Formula	Symmetry	System	Theory	Average distance from each atom to its closest neighbor [angstrom]	Slab thickness d between the centres of the outermost atoms [angstrom]	Closest atom–atom distance [angstrom]
Nb5Cr (010)	Cmmm, no. 65	6.7 Å thick	r2SCAN meta-GGA	2.664	4.418	2.588